Calculated properties

Si(100)-(2×1), with one H on each dimer atom, etch step (*Si)2(*SiH)SnF + HF(g) + H2O(g) → (*Si)2SnF2 + *SiH2 + H2O(g) (HF breaking the Sn-Si dimer bond, with H2O as the proton's relay; Sn in place of the reacting Si atom), 1.18 nm² cell | r2SCAN+rVV10 | change in the cell's outward dipole (at the transition state, from the surface before the step): 0.33 e Å | Hirshfeld charge of the reacting Sn atom (at the transition state): 0.39 e | Hirshfeld charge of the reacting Si atom (at the transition state): -0.03 e | Hirshfeld charge of the reacting F atom (at the transition state): -0.22 e | Hirshfeld charge of the reacting O atom (at the transition state): -0.13 e | change in the cell's outward dipole (after the step, with any gaseous product gone, from the surface before the step): -0.08 e Å